formula  case  method  remark  result
H-transfer step from adsorbed CH$_{3}$C(CH)CH$_{2}$ to the Mo(321) surface, CH$_{3}$C(CH)CH$_{2}$* → CH$_{3}$C(CH)CH* + H*  -  optB88-vdW//rev-vdW-DF2  not checked against measurements  ΔE of reaction with adsorbates at infinite separation -0.65 eV
O-transfer step from adsorbed CH$_{3}$CO to the Ru(10$\bar{1}$1) surface, CH$_{3}$CO* → CH$_{3}$C* + O*  -  rev-vdW-DF2  not checked against measurements  ΔE of reaction with adsorbates at infinite separation -1.18 eV
IrO(acac)(ads) → IrO(ads) + acac(ads) on Ir(111)  acac: acetylacetonate  RPBE//rev-vdW-DF2  this method puts whole depositions too far uphill  ΔE of reaction with adsorbates at infinite separation -0.21 eV
amorphous SiO$_{2}$ with 4.1×10¹⁴ OH/cm²  reaction GeH4 → GeH3* + H* (with the H going to the surface's O, opening one of the surface's Si-O bonds), lateral cell area: 1.45 nm²  ωB97M-V//r2SCAN+rVV10  not checked against measurements; one patch of a glass that a learned potential made; the reference surface relaxed to a lower form; the slab has a lower form  ΔE$_{rxn}$ (separated reactants → adsorbed products) 0.49 eV
otherwise clean Si(001)-2×1, strained by −3.0% in its plane  reaction Cl* + H* → HCl(g) (recombinative desorption) at neighbouring atoms of two dimers in one row (Si-Cl and Si-H), 2.22 nm² cell  HSE06-D3(BJ)//r2SCAN+rVV10  not checked against measurements; a state with two lone dangling bonds may have a lower, spin-polarized form  reaction energy with products at infinite separation 2.54 eV